Ru4HfTaSi4 (space group No. 123) by SCAN => calculated band gap 0.0 eV
Hf4CN3 (space group No. 139) by SCAN => electronic DOS in a window of about ±0.4 eV centered on the Fermi energy 0.237 states/eV per atom
Ru2GeSi (space group No. 4) by LDA => mean atomic volume 13 Å³/atom
barium (space group No. 229) by optB88-vdW => electronic DOS in a window of about ±0.2 eV centered on the Fermi energy 1.078 states/eV per atom, average electron speed at the Fermi level 3.597 10⁵ m/s, elastic stiffness constant C11 8.72 GPa, elastic stiffness constant C12 8.70 GPa, elastic stiffness constant C44 10.18 GPa [expt.: C11 = 12.6 GPa (single crystal), C12 = 8 GPa (single crystal), C44 = 9.5 GPa (single crystal)]
SrCaCr2O5 (space group No. 47) by PBEsol (remark: not the ground state) => mean atomic volume 12 Å³/atom
PbGe (space group F-43m) by LDA (remark: without LO-TO splitting) => top zone-centre optical mode 184 cm-1
Pt2SSe3, sheet, at the lattice parameters of Ge2SSe3 by HSE03 (remark: doubtful) => electron affinity χ 4.1 eV
Ru3Co2Ga5 (space group No. 166) by SevenNet-0 (machine-learned potential) => elastic stiffness constant C44 51.35 GPa